Calculated properties

Q: What does DD-r²SCANH with spin-orbit coupling give for Zn(NO3)2·2H2O [P2_1/c, monoclinic]?
A: The DD-r2SCANH minimum direct gap minus fundamental gap is 0.04 eV.

Q: What does r²SCAN+D4 give for BN (boron nitride) [Fmm2, orthorhombic]?
A: The exfoliation energy per unit area is 20.41 meV Å⁻².